Formula; System; Method; Result
TS of the ligand exchange WO₂Cl₂(g) + SiH₂Cl₂(g) → WH(O)₂Cl(g) + SiHCl₃(g); singlet-state reaction; ωB97X-D3(BJ); "r(W–Cl) for the bond being broken 2.47 Å; MBO of the breaking W–Cl bond 0.56; r(Si–H) for the bond being broken 1.62 Å; MBO of the breaking Si–H bond 0.52; r_W–H (forming bond) 1.82 Å; Mayer bond order between the bond-forming W and H atoms 0.39"
homogeneous gas-phase protolytic reaction between WCl₄F₂ and HF producing WCl₃F₃ and HCl; -; ωB97X-D3(BJ); "W–Cl bond distance (reacting bond, first reactant) 2.27 Å; Mayer's bond order for the reacting tungsten-chlorine bond in the first-listed reactant 1.15; q(W) (Hirshfeld, reactant 1) 0.70 e; length of the hydrogen–fluorine bond that reacts in the second reactant 0.93 Å; H–F Mayer bond order in the second reactant (reacting bond) 0.97"
gas-phase protonolysis TS for WCl₆ + HBr → WBrCl₅ + HCl; singlet-state reaction; ωB97X-D3(BJ); "r(W–Cl) for the bond being broken 2.56 Å; MBO of the breaking W–Cl bond 0.70; r(H–Br) for the bond being broken 1.55 Å; MBO of the breaking H–Br bond 0.65; r_W–Br (forming bond) 2.80 Å; Mayer bond order between the bond-forming W and Br atoms 0.56"
gas-phase protonolysis TS for W(CH₃O)Cl₅ + CH₃OH → W(CH₃O)₂Cl₄ + HCl; singlet-state reaction; ωB97X-V; "r(W–Cl) for the bond being broken 3.12 Å; MBO of the breaking W–Cl bond 0.40; r(H–O) for the bond being broken 1.07 Å; MBO of the breaking H–O bond 0.64; r_W–O (forming bond) 2.13 Å; Mayer bond order between the bond-forming W and O atoms 0.56"